Calculated properties

PBEsol on r2SCAN+rVV10 geometries gives an unsupported (100) nanosheet comprising 6 cationic layers of orthorhombic Pca21-HfO2 (polar c axis, coverage of 3 H2O per 25 Å² on each face) (remark: the same calculation in r2SCAN+rVV10 missed its lab check; the bare film is only metastable) an energy of adsorption on the initially bare film, per H2O (negative when energetically favoured) of -1.168 eV.
LAK ΔSCF on r2SCAN geometries predicts that a Zn atom (neighbours O at 1.91, 2.23 and 2.26 Å; H at 1.73 Å; nearest metal Ga at 2.91 Å; 1.73 Å from the defect) at an O vacancy holding two H (charge 0; as two H on metals; the missing O was bonded to 1 In, 1 Ga and 1 Zn; nearest metals Zn at 2.1 Å, Ga at 2.2 Å, In at 2.6 Å, Ga at 2.8 Å and Zn at 3.1 Å) in amorphous In-Ga-Zn oxide (In:Ga:Zn = 1:4:1) (remark: not checked against measurements; a learned potential made the glass) has a zinc 2p core-level binding energy minus its mean value in the film without defects of 0.55 eV.